First-principles data

r2SCAN+rVV10 run on Cu (111) (Fm3̄m) on top of Ag₄SiO₄ (101) (P4₂/n) finished: shortest distance across = 1.96 Å, interface dipole = -0.145 eV
DFT (r2SCAN) run on monoclinic ordered Ta₀.₅Nb₀.₅O₂ in #12 finished: bulk modulus = 188 GPa
r2SCAN+rVV10 run on rock-salt PbTe in Fm-3m finished: density = 8.13 g/cm³, energy above competing phases = -282 meV/atom, cohesive energy = 3.29 eV/atom; vs measured: density = 8.16 g/cm³ (300 K), cohesive energy = 465 kJ/mol, or 2.41 eV per atom (heats of formation)
r2SCAN+rVV10 run on Si (100) (Fd3̄m) on top of SrTiN₂ (001) (P4/nmm) finished: work of separation = 2.68 J/m², shortest distance across = 1.79 Å, interface dipole = 3.60 eV
r2SCAN+rVV10 with HSE06 band edges run on GeO₂ (100) (P4₂/mnm)/LaCuOS (001) (P4/nmm) heterojunction finished: valence offset (film less substrate) = -3.83 eV, conduction offset (film less substrate) = -2.94 eV
r2SCAN+rVV10 run on C2/m TaSb2(20-1) on Imma Zn2SnO4(010) [spinel (110)] finished: shortest distance across = 1.83 Å, interface dipole = 0.686 eV
r2SCAN+rVV10 run on single-layer PdSe₂ contacted by Ga (010) (remark: the sheet didn't stay whole) finished: unrelaxed work of separation = 2.21 J/m², spacing = 1.91 Å, work function of the contact = 4.80 eV, change of vacuum level on adding the sheet = 0.291 eV
r2SCAN+rVV10 run on W (110) (Im3̄m) on top of Nb₂GaC (0001) (P6₃/mmc) finished: work of separation = 5.61 J/m², shortest distance across = 2.64 Å, contact potential = 0.214 eV
r2SCAN+rVV10 run on SiC (110) (F4̄3m) on top of Mg₃NF₃ (100) (Pm3̄m) finished: work of separation = 1.87 J/m², shortest distance across = 1.87 Å, interface dipole = 2.49 eV
r2SCAN+rVV10 run on Pnma Ru2Si(001) on R-3 CaSnO3(10-14) (remark: this method failed a lab check: work of separation) finished: work of separation = 1.99 J/m²
r2SCAN+rVV10 run on Au (111) (Fm3̄m) on top of AlSb (111)B (F4̄3m) finished: shortest distance across = 2.47 Å, interface dipole = -0.0276 eV
r2SCAN+rVV10 run on YZn (100) (Pm3̄m) on top of InSe (0001) (R3m), coincidence cell 2 (remark: this method failed a lab check: work of separation) finished: work of separation = 2.47 J/m²
r2SCAN+rVV10 run on Nb₄AlC₃ (0001) (P6₃/mmc) on top of Bi (0001) (R3̄m) finished: work of separation = 1.67 J/m², shortest distance across = 2.82 Å, contact potential = 0.588 eV
r2SCAN+rVV10 run on Pbcm PbO(100) on P-3m1 CaMg2Sb2(0001), fit 2 finished: work of separation = 0.340 J/m², shortest distance across = 3.09 Å, interface dipole = -0.358 eV
DFT (r2SCAN) run on a-HfSiO₄ with a Ga₃Zr metal gate (remark: a learned potential made the glass) finished: work function of the parted electrode = 4.26 eV, unrelaxed work of separation = 0.577 J/m²
DFT (r2SCAN) run on CrNb on amorphous HfO2 (remark: a learned potential made the glass) finished: work function of the parted electrode = 3.76 eV, unrelaxed work of separation = 3.04 J/m²
r2SCAN+rVV10 run on YAlO₃ (001) (Pnma) on top of SiO₂ (101̄0) (P3₂21) finished: shortest distance across = 1.61 Å
r2SCAN+rVV10 run on ScPdSb (100) (F4̄3m) on top of PrOI (001) (P4/nmm) finished: work of separation = 0.340 J/m², shortest distance across = 3.03 Å, interface dipole = 0.656 eV
r2SCAN+rVV10 run on Ti₅Si₄ (100) (P4₁2₁2) on top of K₂PtCl₆ (111) (Fm3̄m) finished: shortest distance across = 2.36 Å, interface dipole = -0.827 eV
r2SCAN+rVV10 run on TaB₂ (101̄2) (P6/mmm) on top of InGaSb₂ (001) (P4̄m2) [zincblende (100)] finished: shortest distance across = 2.28 Å, interface dipole = 0.0626 eV
DFT (r2SCAN) run on LiNb2O5 in Cmcm finished: volume = 13 Å³ per atom
r2SCAN+rVV10 with HSE06 band edges run on Ta₂O₅ (100) (C2/c)/SnO₂ (101) (P4₂/mnm) heterojunction finished: valence offset (film less substrate) = -0.0100 eV, conduction offset (film less substrate) = 1.82 eV
r2SCAN+rVV10 run on Pd₄Se (001) (P4̄2₁c) on top of Ru (101̄0) (P6₃/mmc), coincidence cell 3 finished: work of separation = 4.14 J/m², shortest distance across = 2.50 Å, contact potential = -0.146 eV
r2SCAN+rVV10 run on Ni₅Ge₃ (001) (C2) on top of NiS (112̄0) (R3m) finished: work of separation = 2.31 J/m², shortest distance across = 2.12 Å, contact potential = -0.916 eV